First-principles data

According to harmonic transition-state theory on RPBE//rev-vdW-DF2, *SiHN(C(CH3)(NCH3))(CH3) → *Me-amd + *SiH over Ru(10-11) (Me-amd: N,N'-dimethylacetamidinate) has a log₁₀ of the forward rate constant kf (s⁻¹) at 200 °C of 9.9, a log₁₀ of the forward rate constant kf (s⁻¹) at 300 °C of 10.5, a log₁₀ of the forward rate constant kf (s⁻¹) at 400 °C of 10.9 and a lg(k_rev/s⁻¹) at 300 °C, site-normalised, unit coverages of 4.7.

According to harmonic transition-state theory on optB88-vdW//rev-vdW-DF2, the bond scission of adsorbed SiF2 that gives SiF* and F* on molybdenum (111) (remark: the same calculation in rev-vdW-DF2 missed its lab check on barriers) has a log₁₀ of the forward rate constant kf (s⁻¹) at 200 °C of 10.5, a log₁₀ of the forward rate constant kf (s⁻¹) at 300 °C of 10.9, a log₁₀ of the forward rate constant kf (s⁻¹) at 400 °C of 11.2, a lg(k_rev/s⁻¹) at 300 °C, site-normalised, unit coverages of 7.2 and a log10 of the reaction probability per incident gas molecule at 300 °C of 0.0.